DFT results

Al2NpO9Sr3 (P-3m1) by HSE06 hybrid DFT => calculated band gap 3.20 eV
AlPd8Zn2 (C2/m) by r2SCAN meta-GGA => bulk modulus 171 GPa
Br6CaCs2Sn (Fm-3m) by r2SCAN meta-GGA => r2SCAN gap without the coupling 3.44 eV
C15H13N3 (P21) by r2SCAN+rVV10 => nearest neighbours (C–H) 1.08 Å, nearest neighbours (N–N) 1.31 Å, nearest neighbours (C–N) 1.34 Å, nearest neighbours (C–C) 1.38 Å
AtNaO3 (Pnma) by r2SCAN shifted to the HSE06 gap => onset of direct absorption at 1 per μm 5.01 eV, calculated onset above band gap 0.22 eV, onset of direct absorption at 10 per μm 5.10 eV, direct absorption at 589 nm 0.00 per μm, efficiency of an ideal solar cell 0.5 μm thick by direct absorption 0.0 %
CsCuS4U (P2_1/m) by HSE06 hybrid DFT => calculated band gap 0.00 eV
CaAgZn (C2/m) by r2SCAN meta-GGA => elastic constant (C11) 74.1 GPa, elastic constant (C12) 48.5 GPa, elastic constant (C13) 35.3 GPa, elastic constant (C22) 82.1 GPa, elastic constant (C23) 43.1 GPa, elastic constant (C33) 72.6 GPa
Ba2Ga3MgSn4 (P-4m2) by r2SCAN meta-GGA => permittivity at 633 nm (ε1) 5.8, permittivity at 633 nm (ε2) 27
Ba2CuIn7 (P-4m2) by r2SCAN meta-GGA => density 6.63 g/cm³
Ca2InIrN (P4/mmm) by r2SCAN meta-GGA => field gradient Vzz (Ca) 3.11 ×10²¹ V/m², field gradient's asymmetry (Ca) 0.82, quadrupole coupling size (Ca) 3.07 MHz, highest NQR line (Ca) 0.610 MHz, field gradient Vzz (In) -7.94 ×10²¹ V/m², field gradient's asymmetry (In) 0.00
Cl18K2Nb6Y (R-3) by HSE06 hybrid DFT => calculated band gap 0.90 eV
Al2CuGaSc4 (R-3m) by r2SCAN meta-GGA => unscreened plasma energy of free electrons 3.23 eV, lowest plasmon 14.04 eV, sunlight absorbed by an opaque piece 47 %, daylight through a 10 nm film 23 %, width of hyperbolic range 0.00 eV, mean interband ε2 from 800 to 2500 nm 17
HgSc2Se4 (Fd-3m) by r2SCAN+rVV10 => volume 25.4 Å³/atom
As2K2S6Zr (P-3) by r2SCAN+rVV10 => gap slope with pressure 4.8 meV/GPa, calculated gap slope with log volume -0.16 eV, calculated least direct gap slope with log volume -0.36 eV, hydrostatic bulk modulus 33.5 GPa
La2NiGa7 (P-4m2) by r2SCAN meta-GGA => quadrupole coupling size (Ni) 4.94 MHz, highest NQR line (Ni) 2.47 MHz
Ba7Al3N2 (P2/m) by r2SCAN meta-GGA => largest spin moment within a sphere 0.33 μB
Ir2Sc3Y (Pmc2_1) by r2SCAN meta-GGA => interband ε2 (0.5 eV) 55, interband ε2 (0.75 eV) 36, interband ε2 (1 eV) 27, interband ε2 (1.25 eV) 21, interband ε2 (1.5 eV) 25, interband ε2 (2 eV) 16
AlO8P2Sr (P-3m1) by r2SCAN meta-GGA => states at the Fermi level 0.32 per eV per atom
MoNi6Sb (Pmm2) by r2SCAN meta-GGA => permittivity at 633 nm (ε1) -3.5, permittivity at 633 nm (ε2) 36
BeF4InNa (P2_1/m) by r2SCAN+rVV10 => energy of formation -2.90 eV/atom
CaLaSn (P4/nmm) by r2SCAN meta-GGA => field gradient Vzz (Ca) -2.49 ×10²¹ V/m², field gradient's asymmetry (Ca) 0.00, quadrupole coupling size (Ca) 2.46 MHz, highest NQR line (Ca) 0.527 MHz, field gradient Vzz (La) 2.02 ×10²¹ V/m², field gradient's asymmetry (La) 0.00
CeCsLiS3 (P2_1/m) by r2SCAN+rVV10 => hole mass (at 7° from c) 2.9 m_e, hole mass (along b) 4.4 m_e, hole mass (at 7° from the normal to the bc plane) 22 m_e
Ba10CuO30W5Zn4 (C2/m) by r2SCAN meta-GGA => effective density of valence states at 300 K 5e+20 per cm³, distance to the next valence band of its spin 0.70 eV, distance to the valence top of the other spin 0.46 eV
CrFr2S4V (Fddd) by r2SCAN+rVV10 => field gradient Vzz (V) -6.24 ×10²¹ V/m², field gradient's asymmetry (V) 0.86, quadrupole coupling size (V) 7.85 MHz, highest NQR line (V) 1.55 MHz, field gradient Vzz (S) 1.88 ×10²¹ V/m², field gradient's asymmetry (S) 0.44